{"formula": "Hf", "sg": "P63/mmc", "case": "Ta migration by the vacancy mechanism, on Hf's site, paired with a vacancy of Hf", "xc": "r²SCAN", "magnetic moment of Ta (at the transition state) [μB]": 0, "relaxation volume (at the transition state) [Å³]": -13.5, "shortest Ta-Hf distance (at the transition state) [Å]": 2.69}
{"formula": "V2AlC", "sg": "P63/mmc", "case": "Ta migration by the vacancy mechanism, on Al's site, paired with a vacancy of Al", "xc": "r²SCAN", "magnetic moment of Ta (at the transition state) [μB]": 0, "relaxation volume (at the transition state) [Å³]": 2.2, "shortest Ta-V distance (at the transition state) [Å]": 2.51, "shortest Ta-Al distance (at the transition state) [Å]": 2.56}